First-principles data

crystal; symmetry; theory; mean intraband plasma frequency [eV]
tetragonal Ti₄ZnIn₃; P4/mmm; r²SCAN, from the Fermi surface; 3.48